Q: What does PBEsol on HSE06 geometries give for Sn on Hf's site next to interstitial Cu in monoclinic HfO2 (P21/c) (charge +2, spin 1/2, about C1 symmetry, nucleus: O with 1 Cu at 1.91 Å and 3 Hf at 2.15 to 2.21 Å, 1.91 Å from the atom with the most spin)?
A: The ¹⁷O isotropic hyperfine coupling constant is -33.9 MHz, the A_dip(¹⁷O) (A∥ = A_iso + 2A_dip) is -18.9 MHz, the ¹⁷O quadrupolar coupling constant C_Q is -3.66 MHz and the N↑ − N↓ in the atom's Voronoi cell is 0.113 electrons.

Task: estimate the DD-PBE0 on HSE06 geometries result for a complex of Zr incorporated on the Al sublattice and Cl incorporated on the O sublattice in alpha-alumina (R-3c, #167) (charge +1, spin 1/2, about C1 symmetry, nucleus: O with 3 Al at 1.80 to 1.96 Å and 1 Zr at 2.02 Å, 2.02 Å from the atom with the most spin).
Answer: ¹⁷O isotropic hyperfine coupling constant -0.09 MHz, A_dip(¹⁷O) (A∥ = A_iso + 2A_dip) -6.12 MHz, ¹⁷O quadrupolar coupling constant C_Q 2.28 MHz and N↑ − N↓ in the atom's Voronoi cell 0.060 electrons

Task: estimate the PBEsol on HSE06 geometries result for a complex of the H interstitial and Sc incorporated on the Hf sublattice in HZO (HfZrO4) (Pc, #7) (polar orthorhombic phase, Hf and Zr in alternate (001) planes, charge -1, spin 1/2, about C1 symmetry, nucleus: O with 2 Hf at 2.11 to 2.27 Å and 2 Zr at 2.14 to 2.23 Å, 2.23 Å from the atom with the most spin) (remark: this charge is never the stable one).
Answer: ¹⁷O isotropic hyperfine coupling constant -8.09 MHz, A_dip(¹⁷O) (A∥ = A_iso + 2A_dip) -5.15 MHz and N↑ − N↓ in the atom's Voronoi cell 0.051 electrons

Task: estimate the r2SCAN on HSE06 geometries result for a complex of Ta incorporated on the Zr sublattice and La incorporated on the Zr sublattice in baddeleyite (zirconia) (charge -1, spin 1/2, about C1 symmetry, nucleus: O with 1 Zr at 2.02 Å, 1 Ta at 2.03 Å and 1 La at 2.41 Å, 2.03 Å from the atom with the most spin) (remark: in a test radical the isotropic part was over 25% off the all-electron value).
Answer: ¹⁷O isotropic hyperfine coupling constant 2.04 MHz and A_dip(¹⁷O) (A∥ = A_iso + 2A_dip) -2.03 MHz